Within r2SCAN, RbNaFe₂O₄ (I4̄) is found to have a V/N of 15.2 A^3/atom. Within r²SCAN+rVV10, EuPO₃ (P312) is found to have a magnetic moment per atom of 1.40 μB/atom. Within r2SCAN, LuAlO₃ (R3c) is found to have a ρ of 8.30 g/cm3, an energy relative to competing phases of 60 meV per atom and a cohesive energy of 6.85 eV atom⁻¹. Measurements on LuAlO3 (perovskite, Pnma) find a density of 8.34 g/cm³ (single crystal). Within r²SCAN+rVV10, ordered Cs₁.₅Rb₀.₅O (R3m) is found to have a V/N of 31.1 A^3/atom.